When Cd2Zn4S2TeSe3 (Cm) is calculated with PBEsol, the mean atomic volume is 24 Å³/atom.
When Sn<sub>2</sub>Ag<sub>2</sub>Ca (Fmmm, No. 69) is calculated with PET-MAD-S 1.6 (machine-learned potential), the mean atomic volume is 25 Å³/atom.
We ran r2SCAN on W<sub>5</sub>Ta<sub>2</sub>Al (Pm, No. 6) and found that its mean atomic volume is 16 Å³/atom.
When AuInSb<sub>2</sub> (P3m1, No. 156) is calculated with SevenNet-l3i5 (machine-learned potential) (remark: doubtful: it relaxed to a cell whose proportions differ from the given one's by over 8%), the mean atomic volume is 34 Å³/atom.